Simulation summary

1. Pd<sub>3</sub>Ir in C2/c: r2SCAN meta-GGA average of the 12 shortest interatomic distances from the Ir site 2.743 Å
2. Fe<sub>3</sub>IrPt<sub>3</sub>Ni in P2/m: DFT (PBEsol) average of the 12 shortest interatomic distances from the Ir site 2.697 Å